Co5Cu2Al7 (P4/mmm, tetragonal) by DFT (PBEsol) → DOS near E_F (about ±0.4 eV) 0.421 states/eV per atom, Voigt–Reuss–Hill shear modulus 102.7 GPa, modulus of elasticity (Hill average) 257.0 GPa, stiffness matrix element C11 282.4 GPa, stiffness matrix element C12 119.4 GPa, stiffness matrix element C13 128.5 GPa